DFT results

Crystal & Symmetry & System & Functional & Remark & Result \\
\hline
w-aluminium nitride & - & substitutional Be impurity at the Al site adjacent to a substitutional B impurity at the Al site, charge 0, spin 1/2, about C1 symmetry, nucleus: Al with 4 N at 1.86 to 1.96 Å, 1.96 Å from the atom with the most spin & r2SCAN on HSE06 geometries & - & ²⁷Al quadrupolar coupling constant 6.50 MHz; spin-up minus spin-down electron count in the atom's Voronoi cell -0.001 electrons \\
MoO2Br2* → MoOBr2* + O* on Mo(110) precovered with 23.2 B/nm² & - & slab area 1.12 × 10⁻¹⁴ cm² per cell & harmonic transition-state theory on r2SCAN+rVV10//rev-vdW-DF2 & the same calculation in rev-vdW-DF2 missed its lab check on clean surfaces' barriers; may be too fast, as any rise to the separated fragments isn't counted & log10 of the probability of reaction per surface impingement from the gas at 300 °C 0.0 \\
homogeneous gas-phase protolytic reaction between RhClI2 and HI producing RhI3 and HCl & - & - & ωB97M-V//ωB97X-D3(BJ) & this method missed its lab check on transition metals' reaction enthalpies; a ground state's spin is unsure & enthalpy of reaction at 298 K -48.9 kJ/mol; molar Gibbs energy change on reaction at 100 °C and a pressure of 1 bar -42.6 kJ/mol; molar Gibbs energy change on reaction at 200 °C and a pressure of 1 bar -40.8 kJ/mol; molar Gibbs energy change on reaction at 300 °C and a pressure of 1 bar -39.0 kJ/mol; molar Gibbs energy change on reaction at 400 °C and a pressure of 1 bar -37.1 kJ/mol \\
4H-carborundum & - & substitutional vanadium impurity at the Si site adjacent to a substitutional Cl impurity at the C site, in the hh configuration (C on h, Si on h), M = 2 μB (q = 0) and 3 μB (q = -1), metastable structure at q = 0 & DD-r2SCAN & the spin is unsure; depends on the cell's size & offset ΔQ of the potential energy curve minima for charge states 0 and -1 1.01 amu^½ Å; maximum atomic displacement between charge states 0 and -1 0.13 Å \\
reactant complex of the gas-phase abstraction Ni(tmeda)Cl2 + NH2 → Ni(CH3N(CH2)CH2CH2N(CH3)CH3)Cl2 + NH3 & - & doublet; tmeda: tetramethylethylenediamine & ωB97X-D3(BJ) & spin-contaminated & entropy relative to the separated reactants at 298 K and 1 bar -165.8 J/(mol K); r(Ni–N) for the extra bond linking the two reactants 1.98 Å; bond order (Mayer) of the additional Ni···N bonding interaction between the reactants 0.67; Hirshfeld group charge Q of the atoms originating from the first reactant -0.02 e; integrated spin density on the atoms of reactant 1 1.59 \\
amorphous mixed oxide of indium, gallium and zinc in the atomic proportions 2:1:3 & - & O atom (bonded to 2 In and 2 Zn; to 1 In and 2 Zn without the defect; 2.81 Å from the defect) at interstitial H (charge -1; as H on metal; nearest metals Zn at 1.5 Å, Zn at 1.8 Å, Zn at 1.9 Å, Zn at 2.9 Å and Zn at 3.4 Å) & r2SCAN & not checked against measurements; a learned potential made the glass; usually not the lowest form at this charge; includes a lasting rearrangement of the glass; without the cell's charged background, about 0.2 eV higher per unit of positive charge; with the core hole its sign may differ & O 1s BE shift (initial state only) vs. mean O BE of the defect-free film -0.20 eV; change in the atom's initial-state O 1s binding energy on introducing the defect 0.54 eV \\
Co_4/Si(100)-p(2×2), clean, asymmetric dimers & - & most stable structure located, not reacted with the substrate & rev-vdW-DF2 & the same calculation in r2SCAN+rVV10 missed its lab check; an atom lies within the surface; the intact adatom is only metastable; rests on an intact structure that is metastable against reacting with the surface; its magnetic state differs between methods; the flat form isn't level & binding energy per atom relative to isolated adatoms (positive = bound) 0.45 eV \\
diffusion of the interstitial H along the coincidence interface of tetragonal MoSi2(110) with N-terminated TiN(111) & - & near-coincidence 4:9 cell, rotated through 0.1°, TiN layer under 0.9% and 0.6% in-plane strain & PBEsol & the same calculation in r2SCAN missed its lab check; an idealized interface & ΔE_seg (reference: same defect in bulk MoSi2, negative = segregation favored) -1.32 eV \\
amorphous Ga-Zn oxide (Ga:Zn = 5:1) & - & O atom (bonded to 3 Ga; 2.06 Å from the defect) at an O vacancy (charge +2; the missing O was bonded to 3 Ga; nearest metals Ga at 1.8 Å, Ga at 1.9 Å, Ga at 2.6 Å, Ga at 3.2 Å and Ga at 3.3 Å) & r2SCAN & not checked against measurements; a learned potential made the glass; includes a lasting rearrangement of the glass; without the cell's charged background, about 0.2 eV higher per unit of positive charge; with the core hole its sign may differ & O 1s BE shift (initial state only) vs. mean O BE of the defect-free film -0.35 eV; change in the atom's initial-state O 1s binding energy on introducing the defect -0.11 eV \\
substitutional Zn on an Hf site near the amorphous HfO2/amorphous InGa3Zn2O8 interface & - & d = 1.0 Å from interface 1 into a-HfO2, local coordination 5 × O & HSE06 & one site in one model; involves a charge at which the stack's own anions bond to each other; this method missed its lab check; includes rebonding & Franck–Condon (vertical) transition level from charge +1 to 0, above Ev of a-InGa3Zn2O8 3.32 eV; energy gained by relaxing the defect in charge state 0 from the geometry of charge state +1 1.76 eV; total mass-weighted displacement, +1/0 9.8 amu^½ Å \\
β-Si3N4(0001) surface terminated with 6.0 NH2 and 6.0 NH per nm² & - & band of the scissor of NH2 bonded to Si (the higher in wavenumber of 2 such; one mode per cell) at the reacting site after the step Ru(chd)(CO)3 → Ru(chd)(CO)2* + CO (chd = 1,3-cyclohexadiene), computational cell 1.5 nm² in area & PBEsol & such values missed their lab check in r2SCAN+rVV10; the product may have lower forms & harmonic vibrational wavenumber ν̃ 1503 cm^-1 \\
aluminium arsenide & F-43m & sheared along [11-2] on the (111) plane with hydrostatic pressure held at 8 GPa, remaining stresses relaxed, stress and strain referenced to the hydrostatically compressed crystal & PBEsol & - & true shear stress τ at γ = 21% 3.26 GPa; true shear stress τ at γ = 24.5% 3.29 GPa; true shear stress τ at γ = 28% 3.16 GPa \\
reaction AlH(CH3)2I* → AlH(CH3)I* + CH3* on Al/Cu-terminated θ-CuAl2(101) & - & - & r2SCAN+rVV10//rev-vdW-DF2 & the same calculation in rev-vdW-DF2 missed its lab check; a bond is so stretched that an adsorbate may be little more than its pieces; the surface itself rearranges; the barrier may be far too high, as the path may not begin at the reactant's lowest pose & Ea from the adsorbed reactant 1.00 eV \\
Zn-Sn co-doped h-BN-like AlN (25% Zn, 25% Sn of cation sites), constrained to be planar & - & 0 GPa, Al24Zn12Sn12N48 quasirandom supercell, single configuration & r2SCAN+rVV10 & - & mean Bader charge on Al atoms 2.51 e; mean Bader charge on Zn atoms 1.14 e; mean Bader charge on Sn atoms 2.13 e; mean Bader charge on N atoms -2.07 e \\
vacant oxygen site near the boundary between amorphous SiO2 and the (-201) face of β-phase Ga2O3 & - & 1.7 Å from interface 1 on the β-Ga2O3 side, 3-fold Ga-coordinated site & HISS & one site in one model; a metastable level in HSE06; the same calculation in HSE06 missed its lab check & ε(+1/0) − E_VBM(β-Ga2O3) 3.70 eV \\
WF6/InAs(110), clean surface & - & non-dissociative adsorption, θ = 0.64 nm⁻² & r2SCAN+rVV10 & this method missed its lab check & energy of adsorption, negative when adsorption is favorable -0.66 eV \\
Si2N2O & - & recoiling O atom, sinoite structure, axes c < b < a, bonded to 2 Si, 200-atom cell at 0 K, kicked about 3° off [010], 74° from pointing at a bonded neighbour, on a line that passes 1.6 Å from the Si atom 0.4 Å ahead, one trajectory after a recoil of 18.8 eV & RPBE on r2SCAN geometries & not checked against measurements & max. PE over trajectory frames (perfect lattice taken as zero) 13.53 eV \\
ZB gallium monoarsenide & - & Ga vacancy adjacent to an As antisite on the Ga site, total spin moment of 2 μB in the +1 charge state and 1 μB in the 0 charge state & HSE06 & the same atoms are lower as another defect; the spin is unsure; from an extrapolated curve; such values missed their lab check & Franck–Condon relaxation energy in charge state +1 after a vertical transition from charge state 0 0.13 eV; dimensionless Huang–Rhys coupling constant S for the defect relaxing in charge state +1 from its charge 0 geometry 11 \\
Ta2AlC & P6_3/mmc & substitutional Mg impurity at the Al site & r2SCAN & not checked against measurements & heat of solution of magnesium (references: bulk Mg and bulk Al) 0.91 eV \\
[Sn(C3H4N2)2(H2O)3]²⁺(aq) & - & roughly square pyramidal, singlet, ligand bound by 2 ring N, protonated at ring N ×2; ligand, in any protonation state: pyrazole & B3LYP-D4/C-PCM with 12 explicit outer waters & a structure keeps a stray imaginary mode & dav(Sn–N_ring) 2.369 Å; average Sn–Ow bond distance 2.593 Å; number of hydrogen bonds accepted from the solute by outer-shell water molecules 7; number of H-bonds accepted by the solute from the outer waters 1 \\
amorphous indium-gallium oxide (2:1 In:Ga) & - & Ga atom (bonded to 5 O at 1.86 to 2.01 Å), defect-free, melt-quenched sample 4 & r2SCAN with semicore states & such values missed their lab check; a learned potential made the glass & quadrupole interaction constant C_Q of the ⁷¹Ga nucleus -17.5 MHz \\
interstitial Pt in amorphous Ta50N32O18 & - & largest interstitial voids as initial sites, relaxed, arithmetic mean over sites & r2SCAN & a learned potential made the glass & net atomic charge of Pt at its resting site from Bader analysis -1.11 e; volume enclosed by the zero-flux surfaces around Pt at its equilibrium site 23.4 Å^3; μ(Pt) at the equilibrium site 0 μB; relaxed NN distance around Pt 2.35 Å \\
the gas-phase silylation RuOF4 + SiHCl3 → RuO(SiCl3)F3 + HF & - & - & transition-state theory with Eckart tunneling on PW6B95-D3(BJ)//ωB97X-D3(BJ) & not checked against measurements & decadic logarithm of the reaction rate constant in cm³ per molecule per second at 100 °C in the high-pressure limit -33.1; decadic logarithm of the reaction rate constant in cm³ per molecule per second at 200 °C in the high-pressure limit -29.3; decadic logarithm of the reaction rate constant in cm³ per molecule per second at 300 °C in the high-pressure limit -26.8; decadic logarithm of the reaction rate constant in cm³ per molecule per second at 400 °C in the high-pressure limit -24.9 \\
shorted MIM capacitor with a monoclinic (P21/c) ZrO2(001) dielectric and Ir(110) electrodes & - & 8 cation planes thick, clamped to the polar phase's lattice, twofold axis a along the polar phase's long axis, fcc Ir strained to fit the film, abrupt single-domain model, planes counted from an interface, mean of both sides & r2SCAN+rVV10 & not checked against measurements & DOS at the Fermi level in cation layer 1 0.0655 per eV per cation; DOS at the Fermi level in cation layer 2 0.0034 per eV per cation; DOS at the Fermi level in cation layer 3 0.00019 per eV per cation; DOS at the Fermi level in cation layer 4 9.3e-06 per eV per cation \\